{"compound": "CdIn4Sb4Se", "space_group": "R3m, No. 160", "system": "600 K", "method": "r²SCAN+rVV10", "κ_lat (a axis) [W/m·K]": 2.8, "κ_L,b [W/m·K]": 2.8, "lattice part of the thermal conductivity along c [W/m·K]": 2.6}
{"compound": "ordered Mg0.5Cd0.5GeP2", "space_group": "I-4, No. 82", "system": "mobile holes (h⁺)", "method": "r²SCAN + spin-orbit coupling", "thermoelectric power at 600 K and a carrier density of 1e+18 cm⁻³ [uV/K]": 627, "thermoelectric power at 600 K and a carrier density of 1e+19 cm⁻³ [uV/K]": 431, "thermoelectric power at 600 K and a carrier density of 1e+20 cm⁻³ [uV/K]": 252, "thermoelectric power at 600 K and a carrier density of 1e+21 cm⁻³ [uV/K]": 114}
{"compound": "Rb3MgH5", "space_group": "I4/mcm, No. 140", "system": "n-type carriers", "method": "r²SCAN + spin-orbit coupling", "thermoelectric power at 900 K and a carrier density of 1e+18 cm⁻³ [uV/K]": -719, "thermoelectric power at 900 K and a carrier density of 1e+19 cm⁻³ [uV/K]": -521, "thermoelectric power at 900 K and a carrier density of 1e+20 cm⁻³ [uV/K]": -324, "thermoelectric power at 900 K and a carrier density of 1e+21 cm⁻³ [uV/K]": -140}
{"compound": "BaTiO3", "space_group": "C2/c, No. 15", "method": "r²SCAN", "√⟨u²⟩ per Cartesian component for Ba at 0 K [Å]": 0.038, "√⟨u²⟩ per Cartesian component for Ti at 0 K [Å]": 0.041, "√⟨u²⟩ per Cartesian component for O at 0 K [Å]": 0.062}
{"compound": "BaSr4S5", "space_group": "Immm, No. 71", "method": "HSE", "high-frequency dielectric constant ε_∞": 4.23, "index of refraction (n)": 2.06, "refractive index anisotropy (Δn)": 0.002, "sub-gap reflectivity R": 0.119, "electronic polarizability α_e [Å³ per formula unit]": 35.0}
{"compound": "BaCaMgAsP", "space_group": "Cmc2_1, No. 36", "system": "mobile holes (h⁺)", "method": "r²SCAN + spin-orbit coupling", "remark": "The undoped crystal's own electrons and holes change the coefficient by 10 μV/K or more up to 10¹⁸ per cm³ at 900 K, and the second set's often at heavier doping and lower temperature too. Those values hang on the gap, and on giving electrons and holes the same relaxation time. r2SCAN usually makes a gap too narrow. HSE06 gives these bands a gap of 1.29 eV", "thermoelectric power at 300 K and a carrier density of 1e+18 cm⁻³ [uV/K]": 436, "thermoelectric power at 300 K and a carrier density of 1e+19 cm⁻³ [uV/K]": 246, "thermoelectric power at 300 K and a carrier density of 1e+20 cm⁻³ [uV/K]": 104, "thermoelectric power at 300 K and a carrier density of 1e+21 cm⁻³ [uV/K]": 29}
{"compound": "LaMn3Rh4O12", "space_group": "Im-3, No. 204", "method": "r²SCAN+U", "magnetic moment [μB/atom]": 0.00}
{"compound": "La4Sb3", "space_group": "I-43d, No. 220", "method": "r²SCAN", "energy of the highest-frequency phonon mode [meV]": 18}